## amorphous InGaZnO4 with 6.9 OH groups/nm², Cl atom (bonded to Ga of the surface; accepting an H bond from O) of reacted TaCl5 (split into Cl4Ta (on In and O) and Cl (on Ga)), coverage 0.86 × 10¹⁴ cm⁻²
r²SCAN ΔSCF on r²SCAN+rVV10 geometries results
remark: not checked against measurements; one small patch, and a learned potential made the glass; the surface is metastable, as it has a lower form; other products may be lower
core-level Cl 2p3/2 binding-energy shift (relative to Cl bonded to Ta in gaseous TaCl5, a mean over 5 such atoms): -3.08 eV
initial-state part of the Cl 2p3/2 shift (relative to Cl bonded to Ta in gaseous TaCl5, a mean over 5 such atoms): -2.18 eV
final-state (screening) part of the Cl 2p3/2 shift (relative to Cl bonded to Ta in gaseous TaCl5, a mean over 5 such atoms): -0.90 eV

## bare monoclinic HfO2(001), Cl atom (bonded to Si; Cl-Si 2.03 Å; one of 2 alike) of intact adsorbed Si2Cl6, coverage 0.95 per nm²
PBEsol ΔSCF on r²SCAN+rVV10 geometries results
remark: not checked against measurements; the surface is metastable, as it has a lower form; at best metastable, as a reacted form is lower
core-level Cl 2p3/2 binding-energy shift (relative to Cl bonded to Si in gaseous Si2Cl6): -1.54 eV

## bare wurtzite ZnO(10-10), Cl atom (bonded to Mo) of intact adsorbed MoO2Cl2, coverage 0.75 per nm²
HSE06 ΔSCF on r²SCAN+rVV10 geometries results
remark: not checked against measurements; partly dissociated, with a bond stretched by over 18%; at best metastable, as a reacted form is lower; less sure, as electrons probably drifted into a level that the hole pulls down
core-level Cl 2p3/2 binding-energy shift (relative to Cl bonded to Mo in gaseous MoO2Cl2): -2.19 eV

## Si(100)-(2×1), with one H on each dimer atom, Cl atom (bonded to Ta; Cl-Ta 2.25 Å) of intact adsorbed TaCl5, coverage 0.85 per nm²
r²SCAN ΔSCF on r²SCAN+rVV10 geometries results
remark: not checked against measurements
core-level Cl 2p3/2 binding-energy shift (relative to Cl bonded to Ta in gaseous TaCl5, a mean over 5 such atoms): -1.39 eV
initial-state part of the Cl 2p3/2 shift (relative to Cl bonded to Ta in gaseous TaCl5, a mean over 5 such atoms): -0.03 eV
final-state (screening) part of the Cl 2p3/2 shift (relative to Cl bonded to Ta in gaseous TaCl5, a mean over 5 such atoms): -1.36 eV